Computed values

PBE+D3(BJ) predicts that ordered Hg0.5Zn0.5Se (11-20) (space group P3m1, trigonal) (8.3 Å thick film) (remark: doubtful: it includes the strain energy of another functional's geometry) has a surface energy σ of 0.3 J/m^2.
GGA-PBEsol predicts that MgS2 (11-20) (space group R-3m, rhombohedral) (5.9 Å thick film) has a surface energy σ of 0.7 J/m^2.
GGA-PBEsol gives RuCuAl4 (11-20) (space group R-3m, rhombohedral) (8.2 Å thick film) (remark: doubtful: it includes the strain energy of another functional's geometry) a surface energy σ of 1.5 J/m^2.
SevenNet-l3i5 (machine-learned potential) predicts that the (010) surface of MoPt2-type VPt2 (space group Immm) (7.6 Å film) has a surface energy σ of 2.0 J/m^2.
DFT-LDA predicts that the (010) surface of Ge2N2O (space group Cmc21) (11.7 Å film) (remark: doubtful: it includes the strain energy of another functional's geometry) has a surface energy σ of 1.8 J/m^2.
MACE-MPA-0 (machine-learned potential) gives BaNi2P2 (101) (space group I4/mmm, tetragonal) (7.5 Å thick film) a surface energy σ of 0.8 J/m^2.
GGA-PBE gives the (110) surface of NaNO2 (space group Imm2) (5.9 Å film) a surface energy σ of 0.2 J/m^2.
MACE-MPA-0 (machine-learned potential) predicts that the (110) surface of Li4C2PN3 (space group Amm2) (6.0 Å film) has a surface energy σ of 0.2 J/m^2.